| compound | symmetry | system | theory | remark | result |
|---|---|---|---|---|---|
| Si(NH₂)₃-N(CH₃)₂(aq) | - | before any attack on the bond shown by the dash | B3LYP-D4/C-PCM | - | Si-N distance (bond to the leaving group) 1.728 Å |
| Σ19 (116)[1-10] symmetric tilt grain boundary in CsCl-type IrAl | - | - | PBEsol + Landauer transport | the same calculation in r2SCAN missed its lab check on pure metals' clean boundaries | specific resistance 4.54 fΩ m²; mean electron reflection probability 60.5 %; Landauer conductance per area 0.1332 ×10¹⁵ S/m² |
| c-silicon | - | defect pair of substitutional Bi and a N interstitial, charge +1, Cs symmetry, local vibrational mode: the 3rd highest of 3, mostly of atoms other than the defect's N | RPBE at r²SCAN's lattice | - | harmonic wavenumber (64-site cell, one k-point) 538 cm-1 |
| the gas-phase dissociative electron attachment e⁻ + SiMe2(NEtMe) → SiMe2⁻ + NEtMe | - | - | B2GP-PLYP-D3(BJ)//ωB97X-D3(BJ) | not checked against measurements | thermochemical threshold energy at 0 K 2.53 eV |
| wurtzite gallium nitride | P6₃mc | Nb-for-Ga substitution | r2SCAN | - | Bader charge of the Nb atom (defect charge +2) 2.41 e; Bader charge of the Nb atom (defect charge +1) 2.10 e; Bader charge of the Nb atom (defect charge 0) 1.74 e |
| initially clean monoclinic HfO₂(1̄11) with 5.3 HCl per nm² adsorbed | - | removal of one surface atom as H2O(g), 1.31 nm² cell | rev-vdW-DF2//r²SCAN+rVV10 | not checked against measurements; a rebuilt layer, which a real surface needn't reach; an upper bound | removal energy (at the easiest site found, with any ligands taken from the surface) 1.10 eV |
| a regular In-O bond near the interface of amorphous Al2O3 on bixbyite In2O3(001) | - | 0.3 Å into the amorphous Al2O3 from interface 1, total charge 0, reaction: In-O + H2 → In-H + H-O | r²SCAN + harmonic transition-state theory | one path at one site in one model; the bonds that change differ from those named; the products have a lower arrangement; only H's modes are counted; no tunnelling; not checked against measurements | kinetic isotope effect on the reverse rate, hydrogen over deuterium (at 125 °C) 2.7; kinetic isotope effect on the reverse rate, hydrogen over deuterium (at 400 °C) 2.1 |
| In-Ga-Zn oxide (amorphous, 1:2:1 metal atomic ratio) | - | Ga atom (bonded to 5 O; 3.74 Å from the defect) at an O vacancy holding one H (charge +1; as H on metal; the missing O was bonded to 1 In, 2 Ga and 1 Zn; nearest metals Ga at 1.8 Å, In at 2.0 Å, Ga at 2.5 Å, Zn at 2.6 Å and Ga at 3.7 Å) | HSE06 on r²SCAN geometries | such values missed their lab check; a learned potential made the glass | quadrupole coupling C_Q of ⁷¹Ga -13.9 MHz |
| amorphous InGaZnO4 | - | O atom (neighbours Zn at 1.90 Å (which has 3 O), Zn at 2.00 Å (4 O), Zn at 2.01 Å (4 O), In at 2.18 Å (6 O)), defect-free, quenched sample 8, 1 eV broadening, energy scale calibrated to ZnO's measured peak | r²SCAN with half a core hole | not checked against measurements; a learned potential made the glass | peak cross-section of the O K-edge absorption (1st of 3 peaks) 0.91 Mb; peak cross-section of the O K-edge absorption (2nd of 3 peaks) 1.15 Mb; peak cross-section of the O K-edge absorption (3rd of 3 peaks) 0.57 Mb |
| CH₂NH(ads) on NiSi₂(111) with Si termination | - | - | optB88-vdW//rev-vdW-DF2 | the same calculation in rev-vdW-DF2 missed its lab check | adsorption energy (negative if bound) -1.45 eV; formation energy (against CH4(g), NH3(g) and H2(g)) 0.90 eV |
| hydroxylated m-ZrO₂(1̄11) surface (4.5 bridging OH/nm²) | - | tetrakis(dimethylamido)hafnium adsorbed on a full inhibitor layer of (dimethylamino)trimethylsilane (bound by SiMe3(NMe2) + H* → SiC3H9* + C2H7N; 3.0 per nm²), 1.33 nm² cell | r²SCAN+rVV10 | - | shortest distance from the molecule's Hf to an inhibitor's H 3.30 Å; height of the precursor's Hf above the undisturbed layer's top heavy atom 3.2 Å; net Bader charge of the adsorbed molecule 0.01 e |
| zinc-blende SiGe | - | defect pair of a Ga-for-Si substitution and a H interstitial, an ordered alloy, charge 0 | r2SCAN | such values missed their lab check; one k-point can split like atoms by about 0.3 eV | initial-state Si 2p binding-energy shift from the perfect crystal (one atom 4.2 Å from the defect's centre) -0.07 eV; initial-state Ge 2p binding-energy shift from the perfect crystal (mean over 2 atoms 4.3 Å from the defect's centre) 0.06 eV; initial-state Si 2p binding-energy shift from the perfect crystal (mean over 2 atoms 4.3 Å from the defect's centre) -0.05 eV |
| gas-phase ion-pair formation e⁻ + AlMe(NMe3) → Al(NMe3)⁺ + CH3⁻ + e⁻ | - | - | PBE0-D3(BJ)//ωB97X-D3(BJ) | not checked against measurements | thermochemical threshold energy at 0 K 7.62 eV |
| rock salt Al0.75Sc0.25N with Zn on 6.25% of the cation sites and compensating vacancies on 2.08% of the N sites | - | stress-free, one quasi-random Al33Sc12Zn3N47 cell | PBEsol | not checked against measurements | lattice constant a 4.189 Å |
| BPSG with an atomic ratio B:P:Si = 3:2:14 (modeled as Si₂₈B₆P₄O₇₅) | - | one H2O molecule | r²SCAN on r²SCAN+rVV10 geometries | not checked against measurements; the glass is a bond-switching model | solution energy at the lowest site (from the free gas, negative if bound, median over 5 cells) -0.52 eV |
| Mg-substituted GaN (P63mc, Ga-site dopant fraction 6.25%, dopant concentration 2.7×10²¹ cm⁻³) | - | periodic array of neutral dopants, at the undoped r2SCAN lattice, no spin-orbit coupling | HSE06 on r²SCAN geometries | this method missed its lab check | optical effective mass along c (undoped host with as many holes in rigid bands) 1.32 m_e; optical effective mass perpendicular to c (undoped host with as many holes in rigid bands) 1.37 m_e |